[r2SCAN meta-GGA] NiCo2Se4 (C2/m), (010) surface, 7.1 Å film: density of states within about 0.2 eV of the Fermi energy = 0.659 states/eV per atom
[HSE06 hybrid DFT] TiMo2RuN4 (P-3m1): density of states within about 0.2 eV of the Fermi energy = 0.510 states/eV per atom
[r2SCAN meta-GGA] W₈Mo(110) slab (I4/mmm, tetragonal), 6.7 Å film: density of states within about 0.2 eV of the Fermi energy = 0.801 states/eV per atom
[DFT-LDA] TaNb2Mo3 (P4/mmm): density of states within about 0.2 eV of the Fermi energy = 0.602 states/eV per atom
[vdW-DF2] YZr₄Ru₅(110) slab (P4/mmm, tetragonal), 9.2 Å film: density of states within about 0.2 eV of the Fermi energy = 0.929 states/eV per atom
[r2SCAN meta-GGA] Pu₂Rh₂In(100) slab (P4/mbm, tetragonal), 3.7 Å film: density of states within about 0.2 eV of the Fermi energy = 1.106 states/eV per atom, spin polarisation in the vicinity of the Fermi level = 50.02 %, highest spin magnetic moment among all atomic sites = 4.864 μB
[DFT-LDA] Cu₇Zn₂ (P6̄2m, hexagonal): density of states within about 0.2 eV of the Fermi energy = 0.284 states/eV per atom
[DFT-LDA] HfTaN₂(101̄0) slab (P3̄m1, trigonal), 10.3 Å film: density of states within about 0.2 eV of the Fermi energy = 0.117 states/eV per atom
[vdW-DF-cx] SrIr2CuGa4 (R-3m), (11-20) surface, 6.3 Å film: density of states within about 0.2 eV of the Fermi energy = 0.553 states/eV per atom
[HSE06 hybrid DFT] Zr₈N₃O₂(110) slab (C2/m, monoclinic), 11.0 Å film: density of states within about 0.2 eV of the Fermi energy = 0.401 states/eV per atom
[BEEF-vdW] Fe₂Ge, (110)-oriented film, about 11 Å thick, with Ru for the outermost Fe: density of states within about 0.2 eV of the Fermi energy = 0.906 states/eV per atom, spin polarisation in the vicinity of the Fermi level = -13.23 %, highest spin magnetic moment among all atomic sites = 2.173 μB
[DFT-LDA] NbAu₄Ag(110) slab (P4/mmm, tetragonal), 8.1 Å film: density of states within about 0.2 eV of the Fermi energy = 0.608 states/eV per atom
[HSE06 hybrid DFT] HfTiCu (I4mm), (110) surface, 8.6 Å film: density of states within about 0.2 eV of the Fermi energy = 0.864 states/eV per atom
[HSE06 hybrid DFT] RuPt₂Ni₂Al₅ (P4mm, tetragonal): density of states within about 0.2 eV of the Fermi energy = 0.258 states/eV per atom
[SCAN+rVV10] Pt₃Te₂(0001) slab (R32, rhombohedral), 10.6 Å film: density of states within about 0.2 eV of the Fermi energy = 0.469 states/eV per atom
[DFT (PBEsol)] Mg₂Ir₂Si(100) slab (P4/mbm, tetragonal), 12.2 Å film: density of states within about 0.2 eV of the Fermi energy = 0.429 states/eV per atom
[MS-PBEl] Pd₃In(0001) slab (P6₃/mmc, hexagonal), 11.3 Å film (remark: doubtful): density of states within about 0.2 eV of the Fermi energy = 0.787 states/eV per atom
[optB88-vdW] Ti₃Nb₂Ru₅ (P2/m, monoclinic): density of states within about 0.2 eV of the Fermi energy = 0.753 states/eV per atom
[HISS] SrIn₅(112̄0) slab (P6/mmm, hexagonal), 10.3 Å film (remark: doubtful): density of states within about 0.2 eV of the Fermi energy = 0.385 states/eV per atom
[r2SCAN+rVV10] paramontroseite vanadium dioxide(100) slab (Pnma, orthorhombic), 18.5 Å film: density of states within about 0.2 eV of the Fermi energy = 0.292 states/eV per atom, spin polarisation in the vicinity of the Fermi level = 100 %, highest spin magnetic moment among all atomic sites = 1.000 μB
[DFT (PBEsol)] CoPtNi₂(100) slab (I4̄m2, tetragonal), 9.0 Å film: density of states within about 0.2 eV of the Fermi energy = 1.396 states/eV per atom, spin polarisation in the vicinity of the Fermi level = -67.38 %, highest spin magnetic moment among all atomic sites = 2.008 μB
[HSE06 hybrid DFT] Y₂Ni₂Te (P6̄m2, hexagonal): density of states within about 0.2 eV of the Fermi energy = 0.715 states/eV per atom
[DFT-LDA] TiMoC₂(101̄0) slab (R3̄m, rhombohedral), 5.3 Å film: density of states within about 0.2 eV of the Fermi energy = 0.582 states/eV per atom
[DFT (PBEsol)] Ti₃TaRu₂(110) slab (P4/mmm, tetragonal), 4.3 Å film: density of states within about 0.2 eV of the Fermi energy = 1.077 states/eV per atom